Calculations on a neutral In vacancy defect (v_In) in Sc2InGaN4 (No. 47) (relative to the pure elements, supercell of 32 atoms) with hybrid DFT (HSE06) (remark: doubtful: it includes the strain energy of another functional's geometry) yield a formation enthalpy of 5.12 eV.